Calculated properties

Compound, Symmetry, System, Functional, S at carrier concentration 1e+18 cm⁻³ and T = 900 K [μV/K], S at carrier concentration 1e+19 cm⁻³ and T = 900 K [μV/K], S at carrier concentration 1e+20 cm⁻³ and T = 900 K [μV/K], S at carrier concentration 1e+21 cm⁻³ and T = 900 K [μV/K]
HfTi2Ni4As4, No. 6, conduction-band electrons, HSE06 + SOC, 2, 1, -3, -36